First-principles data

We ran r²SCAN on r²SCAN+rVV10 geometries on a surface O atom (bonded to H and Hf, and to Al of the adsorbate; donating an H bond to O; level with the adsorbate-free surface's top heavy atom) beside intact adsorbed Al(NMe2)3 on hydroxylated (-111) face of monoclinic-phase HfO2 bearing 2.3 terminal and 2.3 bridging OH groups per square nanometer (coverage 0.76 × 10¹⁴ cm⁻²) and found that its ground-state Bader charge of O is -1.45 e and its QTAIM charge of O in the presence of the core hole, including the hole's charge is -0.94 e.
We ran r²SCAN on a pair made of an oxygen interstitial and a substitutional titanium impurity at the zirconium site (O_i–Ti_Zr) in monoclinic ZrO2 (P2_1/c, No. 14) (charge +2, atom: O with 2 O at 1.46 to 1.48 Å, 1 Ti at 2.22 Å and 1 Zr at 2.69 Å, part of the defect) and found that its ground-state Bader charge of O is -0.14 e.
We ran r²SCAN on r²SCAN+rVV10 geometries on a surface O atom (bonded to 2 Ga, and to C of the adsorbate; 0.9 Å above the adsorbate-free surface's top heavy atom) beside intact adsorbed HCOOH on bare β-Ga2O3(010) (coverage 0.73 per nm²) (remark: the surface is metastable, as it has a lower form; at best metastable, as a reacted form is lower; a bond of the surface opens) and found that its ground-state Bader charge of O is -1.17 e and its QTAIM charge of O in the presence of the core hole, including the hole's charge is -0.71 e.
When an O atom (in C2H4O; bonded to C, and to Si of the surface) of reacted MeCHO (turned into C3H7O (with CH3 from the slab, on Si)) on amorphous SiO2 with 2.1 OSiMe3 and 2.1 OH per nm² (coverage 0.69 per nm²) is calculated with r²SCAN on r²SCAN+rVV10 geometries (remark: one small patch, and a learned potential made the glass; the surface is metastable, as it has a lower form; other products may be lower), the ground-state Bader charge of O is -1.40 e, the QTAIM charge of O in the presence of the core hole, including the hole's charge is -0.80 e and the change in adsorbate Bader electron population from the ground state to the core-hole state (overestimates electron transfer) is 0.33.
When a pair made of a hafnium vacancy and a substitutional tantalum impurity at the hafnium site (VHf–TaHf) in HfZrO4 (Pc, No. 7) (ferroelectric orthorhombic phase with alternating (001) planes of Hf and Zr, q = -3) is calculated with r²SCAN, the Bader charge on a single O atom at 1.3 Å from the defect centre is -1.24 e, the Bader charge on a single O atom at 1.4 Å from the defect centre is -1.25 e, the Bader charge on a single O atom at 2.5 Å from the defect centre is -1.24 e, the Bader charge on a single O atom at 2.7 Å from the defect centre is -1.32 e, the Bader charge on a single O atom at 2.9 Å from the defect centre is -1.33 e and the Bader charge on a single Zr atom at 2.9 Å from the defect centre is 2.66 e.
We ran r²SCAN on r²SCAN+rVV10 geometries on a surface O atom (bonded to 3 Al, and to Ti of the adsorbate; 0.1 Å below the adsorbate-free surface's top heavy atom; O-Al 1.83 to 2.07 Å, O-adsorbate Ti 1.97 Å; one of 2 alike) beside intact adsorbed TiBr4 on bare alpha-Al2O3 (0001) (coverage 0.73 × 10¹⁴ cm⁻²) (remark: partly dissociated, with a bond stretched by over 18%) and found that its ground-state Bader charge of O is -1.51 e, its QTAIM charge of O in the presence of the core hole, including the hole's charge is -0.93 e and its initial-state O 1s CLS range over like atoms (max − min) is 0.12 eV.
We ran r²SCAN on an O atom (bonded to 2 Hf at 2.05 to 2.17 Å and 2 W at 2.08 to 2.34 Å; 2.4 Å from the defect's centre; 1.8 Å into the monoclinic HfO2(010) from the electrode's outer plane) at interstitial H (1.3 Å outside the electrode's outer plane) in a stack of monoclinic HfO2(010) sandwiched between W(110) electrodes with 5.6 additional O atoms/nm² (remark: one small model of the interface) and found that its ground-state Bader charge of O is -1.30 e and its number of extra electrons on the core-ionised atom in bands within approximately 1 eV of the Fermi level is -0.01.
We ran r²SCAN on F on O's site next to Ge on La's site in hexagonal La2O3 (P-3m1) (charge +2, on the O site with 6 La at 2.73 Å, atom: O with 1 Ge at 1.78 Å and 3 La at 2.59 to 2.87 Å, 1.8 Å from the defect) and found that its ground-state Bader charge of O is -1.34 e and its shift in the QTAIM atomic charge of O from its value in the defect-free crystal is 0.03 e.
When a surface O atom (bonded to H and Zn, and to Al of the adsorbate; donating an H bond to O; 0.6 Å above the adsorbate-free surface's top heavy atom) beside reacted AlEt3 (split into C4H10Al (on O) and C2H5 (on Zn)) on hydroxylated (0001) surface of wurtzite ZnO with 5.6 bridging OH groups per nm² (coverage 0.92 × 10¹⁴ cm⁻²) is calculated with r²SCAN on r²SCAN+rVV10 geometries (remark: the slab has an unscreened polarization field; other products may be lower), the ground-state Bader charge of O is -1.46 e and the QTAIM charge of O in the presence of the core hole, including the hole's charge is -0.89 e.
When an O atom (in CH2O; bonded to C, and to 3 Co of the surface) of the adsorbed product of the step OMe* → H2C=O* + H* (earlier: OMe is adsorbed alone) on bare Co(0001) (coverage 1.19 per nm²) is calculated with r²SCAN on r²SCAN+rVV10 geometries (remark: the product may have lower forms), the ground-state Bader charge of O is -1.12 e, the QTAIM charge of O in the presence of the core hole, including the hole's charge is -0.75 e and the change in adsorbate Bader electron population from the ground state to the core-hole state (overestimates electron transfer) is 0.77.
We ran r²SCAN on r²SCAN+rVV10 geometries on a surface O atom (bonded to H and In, and to Ga of the adsorbate; 0.7 Å above the adsorbate-free surface's top heavy atom) beside the adsorbed product of the step O-H* + GaMe3 → O-GaMe2* + CH4 on surface-hydroxylated bixbyite-structured In2O3(111) bearing 3.4 bridge-bonded OH per nm² (coverage 0.56 × 10¹⁴ cm⁻²) (remark: the product may have lower forms) and found that its ground-state Bader charge of O is -1.27 e and its QTAIM charge of O in the presence of the core hole, including the hole's charge is -0.79 e.
When a pair made of a substitutional yttrium impurity at the germanium site and a substitutional phosphorus impurity at the germanium site (YGe–PGe) in hexagonal GeO2 (net charge 0 e) is calculated with r²SCAN, the Bader charge on a single O atom at 4.7 Å from the defect centre is -1.26 e, the Bader charge on a single Ge atom at 4.7 Å from the defect centre is 2.54 e and the Bader charge on a single O atom at 5.0 Å from the defect centre is -1.26 e.
When a surface O atom (bonded to 2 Ta, and to Zr of the adsorbate; 2.6 Å below the adsorbate-free surface's top heavy atom) beside the adsorbed product of the step O-Zr(NMe2)3* + H2O → O-Zr(NMe2)2(OH)* + HNMe2 (earlier: Zr(NMe2)4 binds at O-H and loses NMe2 as HNMe2) on Ta2O5 (amorphous, 4.7 surface OH per nm²) (coverage 0.79 × 10¹⁴ cm⁻²) is calculated with r²SCAN on r²SCAN+rVV10 geometries (remark: one small patch, and a learned potential made the glass; the surface is metastable, as it has a lower form; one NMe2 had taken a further hydrogen beforehand, which the equation doesn't show; the product may have lower forms), the ground-state Bader charge of O is -1.22 e and the QTAIM charge of O in the presence of the core hole, including the hole's charge is -0.74 e.
When an O atom (in CO; bonded to C) of reacted Co(CO)3(NO) (split into C2CoNO3 (on Ir) and CO (on Ir)) on bare Ir(111) (coverage 0.98 per nm²) is calculated with r²SCAN on r²SCAN+rVV10 geometries (remark: other products may be lower), the ground-state Bader charge of O is -1.11 e, the QTAIM charge of O in the presence of the core hole, including the hole's charge is -0.69 e and the change in adsorbate Bader electron population from the ground state to the core-hole state (overestimates electron transfer) is 0.96.
When a surface O atom (bonded to 2 Mg, and to Ti of the adsorbate; 0.7 Å above the adsorbate-free surface's top heavy atom) beside the adsorbed product of the step TiCl4 → TiCl3* + Cl* on bare (100) face of MgO (coverage 0.71 × 10¹⁴ cm⁻²) is calculated with r²SCAN on r²SCAN+rVV10 geometries (remark: the product may have lower forms), the ground-state Bader charge of O is -1.38 e and the QTAIM charge of O in the presence of the core hole, including the hole's charge is -0.86 e.
When a surface O atom (bonded to Ga and In, and to Ta of the adsorbate; 0.6 Å below the adsorbate-free surface's top heavy atom) beside the adsorbed product of the step O-H* + O-Ta(NMe2)4* → (O)2Ta(NMe2)3* + HNMe2 (earlier: Ta(NMe2)5 binds at O-H and loses NMe2 as HNMe2) on InGaZnO4 (amorphous, 6.9 surface OH per nm²) (coverage 0.86 × 10¹⁴ cm⁻²) is calculated with r²SCAN on r²SCAN+rVV10 geometries (remark: one small patch, and a learned potential made the glass; the surface is metastable, as it has a lower form; the product may have lower forms), the ground-state Bader charge of O is -1.25 e and the QTAIM charge of O in the presence of the core hole, including the hole's charge is -0.79 e.